First-principles data

hexagonal lanthanum sesquioxide, Fe substitutional on La, N↑ − N↓ equivalent to 6 μB at q = +3 and 7 μB at q = +2, higher-lying local minimum at q = +3 by HISS (remark: the same atoms are lower as another defect; may be a broken-symmetry spin state; such values missed their lab check) → emission FWHM at 0 K for electron capture in charge state +3 0.44 eV